DFT results

wurtzite AlN [P63mc], (11-20) surface, 6.3 Å film by PBE -> average nearest-neighbour interatomic distance 1.828 angstrom, separation of the film's two opposite outermost atomic planes 4.675 angstrom, minimum nearest-neighbour distance 1.796 angstrom
SnGe [F-43m, cubic], phosphorus at the germanium position, 12.5% P doping by PBE -> mean density of states in a window of roughly ±0.4 eV centred on E_F 0.166 states/eV per atom
Sc5Al2N7 [C2/m], neutral N vacancy (site 2 of 4), 42-atom cell, from the pure elements by MACE-MPA-0 (machine-learned potential) -> E_f 2.89 eV
tetragonal SiS2 [I-42d, tetragonal], arsenic at the sulfur position, 25% As doping by PBE+D3(BJ) -> calculated maximum gap around the Fermi energy 1.314 eV
GeSi2 [P3m1, trigonal], boron at the silicon position (next to 4 Si), site fraction 1/36 by PBEsol -> cell length a 3.871 angstrom, length of lattice vector c 9.467 angstrom, mean dopant-site bond length (CN = 4) 2.078 angstrom, lattice volume change on a per-atom basis -1.736 %
Cu2ClI (0 1 0) surface [Pmc21, orthorhombic], 7.0 Å thick film by PBE -> conduction band minimum below the vacuum level 3.17 eV
Mg3MnO4 [C2/m, monoclinic], aluminum at the manganese position, site fraction 1/6 by HSE06 (remark: doubtful: the moment doesn't fit the electron count, so bands are partly filled on this k-mesh) -> M_tot per cell 5 μB, largest on-site spin moment 4.211 μB
Zr2AlRu3 [P-3m1, trigonal] by PBEsol -> mean density of states in a window of roughly ±0.4 eV centred on E_F 0.378 states/eV per atom, polycrystalline shear modulus in the Voigt-Reuss-Hill approximation 93.31 GPa, modulus of elasticity (Hill average) 243.3 GPa, highest phonon frequency at q = 0 for the cell used in the calculation 289.1 cm^-1, Drude ħω_p (rms average over x, y and z) 4.269 eV, in-plane Drude plasma frequency 3.937 eV
Mg4CdS5 (1 0 0) surface [I-4m2, tetragonal], 6.0 Å thick film by HSE03 -> calculated bandgap 3.42 eV
InGaScAlO6 [Cm, monoclinic] by PBE -> E_f -2.48 eV/atom
naquite (FeSi), (0 0 1) surface, 8.8 Å thick film by PBEsol -> largest on-site spin moment 1.552 μB
B2 TiRu (1 1 0) surface [Pm-3m, cubic], 12.9 Å thick film by LDA -> work function φ 4.72 eV
LiAlF4 (1 1 0) surface [P-43m, cubic], 5.9 Å thick film by HSE06@PBE -> calculated direct band gap 9.158 eV
Ni4GeSi3 [Amm2, orthorhombic], aluminum at the silicon position (6-fold site), 8.33% Al doping by r²SCAN -> cell length a 3.300 angstrom, b-axis lattice constant 6.062 angstrom, length of lattice vector c 9.426 angstrom, mean dopant-site bond length (CN = 6) 2.419 angstrom, lattice volume change on a per-atom basis 0.113 %
CdMgZn2O4 [Amm2, orthorhombic] by PBEsol -> electron effective mass m* 0.17 m_0
B1 HfC (0 0 1) surface, 4.7 Å thick film by PBE+SOC -> work function φ 2.99 eV [experiment: HfC (Fm-3m): work function = 3.4 eV]